We ran r²SCAN on AuNa3O (Pm-3m) and found that its lattice parameter along the a axis is 4.534 angstrom, its ρ_calc is 5.022 g/cm3, its average nearest-neighbor distance is 2.455 angstrom, its shortest bond length from O to its first coordination sphere is 2.267 angstrom and its longest O bond length in the first coordination shell is 2.267 angstrom.
When ZnCa (Cmcm) is calculated with MACE-MPA-0 (machine-learned potential), the atomic volume is 26.3 A^3/atom.